Simulation summary

IrPdSi2 (Pmn21) by r²SCAN -> a-axis lattice constant 3.509 Å, lattice constant b 5.448 Å, c 6.070 Å, crystallographic density D_x 10.15 g/cm³, average nearest-neighbour interatomic distance 2.397 Å, shortest Ir–X distance (X in the first shell) 2.409 Å
NaLaTe2 (R-3m) by MACE-MPA-0+D3(BJ) (machine-learned potential) (remark: without LO-TO splitting) -> top zone-centre optical mode 163 cm-1
FePtNi2 (P4mm) by GGA-PBE -> ΔH_f -0.07 eV atom⁻¹
ZrSe2 (P-3m1) by LDA -> V/N 23.3 Å³ per atom
GaB2N2Sb (Cm), under 8 GPa pressure by optB88-vdW -> density of states N(E) averaged over approximately E_F ± 0.2 eV 0.258 states/eV per atom
Li2PbNAs (P4/mmm) by optB88-vdW -> B_0 58 GPa
K3TaNb2O9 (P4/mmm) by TPSS (remark: doubtful: it includes the strain energy of another functional's geometry) -> ΔH_f -2.49 eV atom⁻¹
μ-Mo6Co7 by WC -> density of states N(E) averaged over approximately E_F ± 0.4 eV 1.164 states/eV per atom, spin polarization ratio near the Fermi energy -5.05 %, maximum local spin moment 0.964 μB